compound  system  theory  remark  result
splitting of IrH(PF3)4* into IrH(PF3)3* and PF3* on the (111) face of iridium with preadsorbed oxygen at 5.0 × 10¹⁴ cm⁻²  in-plane cell area 1.61 nm²  RPBE//rev-vdW-DF2  any barrier to entering the layer is left out; the saddle is mainly another motion than the bond's breaking  energy of the transition state relative to the gas-phase reactant 2.47 eV
the reaction BH3* → BH2* + H* on Mo(110) precovered with 2.3 (Cp) per nm²  1.75 nm² cell  RPBE//rev-vdW-DF2  the barrier may be too high, as the path starts above the reactants' lowest state; any barrier to entering the layer is left out  energy of the transition state relative to the gas-phase reactant -1.87 eV
reaction Rh(CH2CHCHCH2)(Cp)* → Rh(CH2CHCHCH2)* + (Cp)* on Rh(111) precovered with 12.7 H per nm²  in-plane cell area 1.57 nm²  RPBE//rev-vdW-DF2  -  energy of the transition state relative to the gas-phase reactant 0.44 eV; energy of the transition state less that on the clean surface, both relative to the gas 1.04 eV
reaction Ru(C2H5)Cp(CO)2* → Ru(C2H5)Cp(CO)* + CO* on Ru(10-15) precovered with 4.1 C2H5 per nm²  in-plane cell area 1.69 nm²  optB88-vdW//rev-vdW-DF2  the same calculation in rev-vdW-DF2 missed its lab check on clean surfaces' barriers; any barrier to entering the layer is left out  energy of the transition state relative to the gas-phase reactant -1.73 eV
SiH3Cl* → SiH2Cl* + H* step on Si-terminated t-MoSi2(112) at a C6H6 precoverage of 1.8 nm⁻²  in-plane cell area 1.65 nm²  RPBE//rev-vdW-DF2  DFT didn't follow the whole path  energy of the transition state relative to the gas-phase reactant 0.69 eV